P-4m2 phase of Si3Ge in which thallium substitutes for 12.5% of the germanium atoms (1.5×10²¹ dopants per cm³), ordered-alloy model without spin-orbit coupling, periodic arrangement of neutral dopant atoms, undoped bulk r2SCAN cell dimensions
functional: LAK on r2SCAN geometries
remark: not checked against measurements
shift on doping of the lowest level into which the valence band edge splits: -0.780 eV
spectral weight of the lowest level into which the valence band edge splits: 18 %
shift on doping of the second-lowest level into which the valence band edge splits: 0.381 eV
spectral weight of the second-lowest level into which the valence band edge splits: 79 %

heavily phosphorus-doped ZnO (P63mc, 6.25% of the zinc replaced, 2.6×10²¹ dopant atoms/cm³), neutral dopants in periodic images, cell of undoped host at r2SCAN, Cs, no SOC
functional: HSE06 on r2SCAN geometries
remark: not checked against measurements; the valence band edge is ill-defined
shift on doping of the lowest level into which the valence band edge splits: -0.032 eV
spectral weight of the lowest level into which the valence band edge splits: 43 %
shift on doping of the second-lowest level into which the valence band edge splits: 0.095 eV
spectral weight of the second-lowest level into which the valence band edge splits: 14 %

Ta-doped Zn2SnO4 (P4122), 6.25% Ta_Zn, 1.5×10²¹ cm⁻³, r2SCAN cell dimensions of the dopant-free crystal, periodic neutral dopants on 6-coordinate sites with O ligands, local point group 1, spin-orbit effects excluded
functional: TASK on r2SCAN geometries
remark: not checked against measurements; its carriers are neither clearly free nor bound
shift on doping of the lowest level into which the valence band edge splits (majority spin): -0.344 eV
spectral weight of the lowest level into which the valence band edge splits (majority spin): 13 %
shift on doping of the second-lowest level into which the valence band edge splits (majority spin): -0.047 eV
spectral weight of the second-lowest level into which the valence band edge splits (majority spin): 62 %

GaN (P63mc) with Cl on 1.39% of the N sites (6.1×10²⁰ cm⁻³), periodic array of neutral dopants, at the undoped r2SCAN lattice, no spin-orbit coupling
functional: TASK on r2SCAN geometries
remark: not checked against measurements
shift on doping of the lowest level into which the valence band edge splits: -0.399 eV
spectral weight of the lowest level into which the valence band edge splits: 11 %
shift on doping of the second-lowest level into which the valence band edge splits: -0.007 eV
spectral weight of the second-lowest level into which the valence band edge splits: 86 %

germanium (space group Fd-3m) substitutionally doped with zinc to 3.4×10²⁰ atoms/cm³ (0.781 atomic percent), periodically doped with neutral impurities, r2SCAN cell parameters from before doping, excluding SOC, CB edge read at the L point
functional: LAK on r2SCAN geometries
remark: not checked against measurements
shift on doping of the lowest level into which the valence band edge splits: -0.461 eV
spectral weight of the lowest level into which the valence band edge splits: 12 %
shift on doping of the second-lowest level into which the valence band edge splits: 0.144 eV
spectral weight of the second-lowest level into which the valence band edge splits: 87 %

GaN:Zr (P6₃mc) with [Zr] = 6.1×10²⁰ cm⁻³ (1.39% of Ga sites), neutral dopants in a periodic supercell, undoped r2SCAN lattice parameters, without SOC
functional: TASK on r2SCAN geometries
remark: not checked against measurements
shift on doping of the lowest level into which the valence band edge splits: -0.386 eV
spectral weight of the lowest level into which the valence band edge splits: 8 %
shift on doping of the second-lowest level into which the valence band edge splits: -0.017 eV
spectral weight of the second-lowest level into which the valence band edge splits: 89 %

S-doped In2O3 (Ia-3, 9.5×10²⁰ cm⁻³, 2.08% of O sites substituted), neutral dopants in a periodic supercell, undoped r2SCAN lattice parameters, without SOC
functional: LAK on r2SCAN geometries
remark: not checked against measurements
shift on doping of the lowest level into which the valence band edge splits: -0.084 eV
spectral weight of the lowest level into which the valence band edge splits: 18 %
shift on doping of the second-lowest level into which the valence band edge splits: -0.001 eV
spectral weight of the second-lowest level into which the valence band edge splits: 69 %

hexagonal wurtzite CdSe (P6₃mc) containing 2.4×10²⁰ I per cm³ on Se sites, 1.39% of them, periodic doping, neutral charge state, lattice vectors held at pristine r2SCAN+rVV10 values, SOC off
functional: LAK on r2SCAN geometries
remark: not checked against measurements
shift on doping of the lowest level into which the valence band edge splits: -0.243 eV
spectral weight of the lowest level into which the valence band edge splits: 8 %
shift on doping of the second-lowest level into which the valence band edge splits: 0.001 eV
spectral weight of the second-lowest level into which the valence band edge splits: 91 %

4H polytype of SiC (P6₃mc) with vanadium substituted for 2.78% of its carbon atoms (1.3×10²¹ dopants per cm³), periodic array of neutral dopants, hexagonal site beside 4 Si, at the undoped r2SCAN lattice, site symmetry m, no SOC
functional: TASK on r2SCAN geometries
remark: not checked against measurements; another form is close in energy, and other methods may prefer it
shift on doping of the lowest level into which the valence band edge splits (majority spin): -0.155 eV
spectral weight of the lowest level into which the valence band edge splits (majority spin): 41 %
shift on doping of the second-lowest level into which the valence band edge splits (majority spin): -0.112 eV
spectral weight of the second-lowest level into which the valence band edge splits (majority spin): 41 %

AlP (F-43m) with Zn on 3.12% of the Al sites (7.6×10²⁰ cm⁻³), periodic array of neutral dopants, at the undoped r2SCAN lattice, no spin-orbit coupling
functional: TASK on r2SCAN geometries
remark: not checked against measurements
shift on doping of the lowest level into which the valence band edge splits: -0.465 eV
spectral weight of the lowest level into which the valence band edge splits: 9 %
shift on doping of the second-lowest level into which the valence band edge splits: 0.137 eV
spectral weight of the second-lowest level into which the valence band edge splits: 89 %

3C polytype of SiC (F-43m) with thallium substituting for 6.25% of the carbon at a dopant density of 3.0×10²¹ cm⁻³, neutral dopants in a periodic supercell, undoped r2SCAN lattice parameters, without SOC
functional: HSE06 on r2SCAN geometries
remark: not checked against measurements; the valence band edge is ill-defined
shift on doping of the lowest level into which the valence band edge splits: -0.571 eV
spectral weight of the lowest level into which the valence band edge splits: 69 %
shift on doping of the second-lowest level into which the valence band edge splits: 2.287 eV
spectral weight of the second-lowest level into which the valence band edge splits: 22 %

GaP (F-43m) with Ge on 6.25% of the P sites (1.5×10²¹ cm⁻³), periodic array of neutral dopants, at the undoped r2SCAN lattice, no spin-orbit coupling
functional: LAK on r2SCAN geometries
remark: not checked against measurements
shift on doping of the lowest level into which the valence band edge splits: -0.669 eV
spectral weight of the lowest level into which the valence band edge splits: 16 %
shift on doping of the second-lowest level into which the valence band edge splits: 0.351 eV
spectral weight of the second-lowest level into which the valence band edge splits: 82 %